Task: estimate the r²SCAN result for TiV3C4 in R-3m, no. 166.
Answer: net magnetization 0.00 μB/atom

Q: What does r²SCAN give for BiSiBO5 in P31, no. 144?
A: The net magnetization is 0.00 μB/atom.